First-principles data

| Crystal | Space group | System | Method | Remark | Configurational energy (P63mc ordering taken as zero) [meV atom⁻¹] |
|---|---|---|---|---|---|
| trigonal TiCrAlC | P3m1, trigonal | P3m1-ordered, unlike-pair fraction 33% | r²SCAN | doubtful: it includes the strain energy of another functional's geometry | 10.62 |